Rh$_{2}$YGe$_{2}$ [I4/mmm, No. 139], (100)-oriented surface, 6.1 Å thin film by DFT (r2SCAN) → γ$_{surf}$ 1.8 J m⁻²
willemite-II Si3N4 [I-43d], neutral N vacancy, 28-atom cell by DFT (PBEsol) → cell spin magnetic moment 0.999 μB, maximum local spin moment 0.092 μB